Simulation summary

Formula, Case, Theory, Isotropic ¹⁴N hfcc [MHz], ¹⁴N dipolar HFCC A_dip (A∥ = A_iso + 2A_dip) [MHz], ¹⁴N nuclear quadrupole coupling constant [MHz], Atomic spin population (Voronoi partitioning) [electrons]
aluminum nitride, "(Li_{Al}–O_{N}) defect complex, charge +1, spin 1, about Cs symmetry, nucleus: N with 3 Al at 1.86 Å and 1 Li at 1.98 Å, 3.28 Å from the atom with the most spin", PBEsol on HSE06 geometries, 4.23, 4.50, 1.23, 0.219